Formula, Symmetry, System, Method, Remark, Result
m-hafnia, -, "Lu–Ta defect pair (LuHf–TaHf), charge 0, atom: Ta with 7 O at 1.91 to 2.21 Å, part of the defect", PBEsol ΔSCF on r²SCAN geometries, "such values missed their lab check, which had only other elements; the frozen core may make Ta's shifts 10 to 20% too large", Ta 4f core-level binding energy shift relative to substitutional Ta on the Hf site in charge state +1 -0.29 eV
HZO (HfZrO4), Pc, "C–Ta defect pair (CO–TaHf), polar orthorhombic phase, Hf and Zr in alternate (001) planes, charge -1, on the O site with 2 Hf at 2.12 to 2.24 Å and 2 Zr at 2.15 to 2.26 Å, atom: Ta with 1 C at 1.94 Å and 6 O at 2.00 to 2.29 Å, part of the defect", HSE06 ΔSCF on r²SCAN geometries, "such values missed their lab check, which had only other elements; the frozen core may make Ta's shifts 10 to 20% too large", Ta 4f core-level binding energy shift relative to substitutional Ta on the Hf site in charge state +1 -2.02 eV
amorphous HfO2 between TaN(001) electrodes with 4.8 more O per nm², -, Ta atom (bonded to 5 N at 1.90 to 2.42 Å; 1.9 Å from the defect's centre; in the electrode's outer plane) at an O vacancy (2.0 Å into the amorphous HfO2 from the electrode's outer plane) in a stack, r²SCAN ΔSCF, "atoms' shifts narrowly missed their lab check; one small model of the interface; the stack has a lower, rebuilt form; includes a wider rearrangement of the stack; atoms move off their sites", XPS binding-energy shift of Ta 4f from the same atom's defect-free value 0.16 eV